Simulation summary

According to HSE06-D3(BJ)//r2SCAN+rVV10, the reaction O-SiH(NMe2)(OH)* + H2O → O-SiH(OH)2* + HNMe2 (co-reactant's ligand exchange; following O-H* + SiH(NMe2)3 → O-SiH(NMe2)2* + HNMe2 and then O-SiH(NMe2)2* + H2O → O-SiH(NMe2)(OH)* + HNMe2; the grafted Si is bonded to one O of the surface) on α-cristobalite SiO2(101) with 4.9 single silanols per nm² (1.63 nm² cell) has a vacuum-referenced LUMO level of the slab after the step and desorption of any gaseous product of -1.44 eV.